Calculated properties

tetragonal ScNaRb₂Br₆ in I4/m, No. 87, neutral interstitial Br (Brᵢ), 30-atom host supercell
functional: DFT-r2SCAN
net spin moment of the cell: 1 μB
largest spin moment on one atom: 0.381 μB

triclinic Ga₄In₄Se₇Te in P1, No. 1, neutral Te on the In site (TeIn) (site 4 of 4), 32-atom host supercell
functional: MS-PBEl
net spin moment of the cell: 1 μB
largest spin moment on one atom: 0.318 μB